| Formula | Symmetry | System | Theory | Computed minimum direct energy gap [eV] | expt. |
|---|---|---|---|---|---|
| LiAgCl2 | P4/mmm | (110)-oriented surface, slab thickness = 13.3 Å | MS2 | 3.182 | - |
| NaLuO2 | I41/amd | (001)-oriented surface, slab thickness = 5.0 Å | HSE06 | 4.087 | - |
| zinc-blende CdTe | F-43m | - | HSE06@PBE | 1.459 | band gap 1.49 eV (300 K) |
| Al2InGa2P3As2 | Cm | - | HSE06@PBE | 1.835 | - |
| InGaP2 | P3m1 | (11-20)-oriented surface, slab thickness = 6.0 Å | LDA | 1.299 | bulk Ga0.5In0.5P (alloy, F-43m): band gap 1.92 eV (298 K, totally disordered alloy, near 1:1 Ga:In) |
| CaHF | F-43m | (110)-oriented surface, slab thickness = 5.8 Å | HSE06@PBE | 5.197 | - |
| LiInO2 | R-3m | (11-20)-oriented surface, slab thickness = 4.8 Å | LDA | 1.347 | - |
| HfZrN2Cl2 | R3m | 2D sheet, 2-layer stack | PBE+D3(BJ) | 2.281 | - |